DFT results

When Y<sub>3</sub>WO<sub>7</sub> in #63 is calculated with r2SCAN+U, the cell volume per atom is 13 Å³ per atom.
When Sb<sub>4</sub>As<sub>3</sub> in #166 is calculated with r2SCAN+rVV10, the plasma energy is 2.07 eV, the √⟨v_F²⟩ is 6.81 ×10⁵ m/s, the electrical resistivity times electron MFP is 83.7 ×10⁻¹⁶ Ω m², the smallest principal plasma frequency is 2.01 eV, the highest plasma frequency ω<sub>p</sub> in any direction is 2.18 eV and the product of resistivity and electron mean free path along the most favourable axis is 75.2 ×10⁻¹⁶ Ω m².
When CrPaF<sub>6</sub> in #139 is calculated with r2SCAN+U shifted to the HSE06 gap, the n<sub>o</sub>(589 nm) is 1.51 and the index of refraction along c at a wavelength of 589 nm is 1.43.
We ran r2SCAN meta-GGA on Y4SeS3 in Pm-3m and found that its L* is 89, its CIELAB a* is -5, its CIELAB yellow-blue coordinate b* is 36 and its C* value in CIELAB color space is 36.